{"formula": "NaGaAsH", "sg": "P63mc", "case": "on the lattice of NaGaPH", "xc": "HSE06+BSE", "median energy of optical excitations [eV]": 4.195}
{"formula": "Zn10AuNi", "sg": "Imm2, No. 44", "xc": "hybrid DFT (HSE06)", "calculated band gap [eV]": 0.00}